First-principles data

According to RPBE//r2SCAN+rVV10, a neutral Te atom on Ge's site in H-covered Ge(001)-2×1 (1.28 nm² cell) (remark: r2SCAN+rVV10 missed its lab check; includes a rearrangement of the surface; other bonds change too) has a segregation energy from layer 9 to the surface layer, negative if favorable of -0.92 eV.
According to rev-vdW-DF2//r2SCAN+rVV10, a neutral S atom on Si's site in biaxially strained H-passivated Si(001)-2×1 (ε = −3.0%) (A_cell = 2.22 nm²) (remark: r2SCAN+rVV10 missed its lab check; a carrier lies partly on the slab's underside; includes a rearrangement of the surface) has a segregation energy from the ninth atomic layer to the top atomic layer (negative if favourable) of -0.46 eV, an E_seg from layer 9 to layer 2, negative if favourable of -0.31 eV and a segregation energy, ninth to third atomic layer beneath a dimer row, negative values favorable of -0.43 eV.